DFT results

Within r2SCAN, PrNi2P2 (I4/mmm) is found to have a ρ of 7.08 g cm⁻³, a decomposition energy (negative if stable) of 2 meV per atom and a DOS at the Fermi level of 0.34 per eV per atom.
hydrogen at 105 °C in aluminum with 2500 ppm added scandium was studied in PBE, where its trap binding energy equals 0.223 eV.
hexagonal TbNiZn(101̄0) surface (P6̄2m, #189) (spin-restricted) was studied in r2SCAN, where its surface energy σ equals 1.41 J m⁻².
Within HSE06 defect energies with mass action, a crystal of MoTe₂ grown at anion share 1 and a temperature of 800 °C, with niobium doping of 10^19.7 per cm³ is found to have a log10 hole carrier concentration (cm-3) of 19.12 and a dopant supersaturation of -0.291 eV.